Simulation summary

According to MACE-MPA-0 (machine-learned potential), TaPO$_5$ (space group P4/nmm) has a formation energy of -2.76 eV/atom. At the MACE-MPA-0+D3(BJ) (machine-learned potential) level, Hf$_3$SnO$_8$ (space group P3m1) shows a formation energy of -2.89 eV/atom. According to LDA, a 2D form of GeSb$_2$STe$_3$ (space group R3m) (1 monolayer) has a formation energy of -0.09 eV/atom. At the PBE+D3(BJ) level, Sn2SSeTe2 (space group P3m1) shows a formation energy of -0.24 eV/atom. At the PBEsol level, Ga$_3$AsSb$_2$ (space group P3m1) shows a formation energy of -0.17 eV/atom. According to LAK, TiW2NiGe8 (space group Pm) (remark: doubtful: it includes the strain energy of another functional's geometry) has a formation energy of 0.11 eV/atom. At the optB86b-vdW level, Pd$_2$GeSi (space group Pmc2$_1$) (remark: doubtful: it includes the strain energy of another functional's geometry) shows a formation energy of -0.48 eV/atom. At the SevenNet-l3i5 (machine-learned potential) level, Pb2Al3GaO8 (space group P1) shows a formation energy of -2.29 eV/atom. As measured, YSi (Cmcm) has a formation enthalpy of -135 kJ/mol (298 K). According to PET-OMAD-S (machine-learned potential), CrB-type YSi (space group Cmcm) has a formation energy of -0.93 eV/atom. According to PET-OMAD-S+D3(BJ) (machine-learned potential), Sn$_2$S$_3$Se (space group Cm) has a formation energy of -0.53 eV/atom. At the PBE level, WVN$_2$ (space group P$\bar{6}$m2) shows a formation energy of -0.72 eV/atom. At the PBE level, K2Sn2O3 (space group R-3m) (remark: doubtful: it includes the strain energy of another functional's geometry) shows a formation energy of -1.41 eV/atom.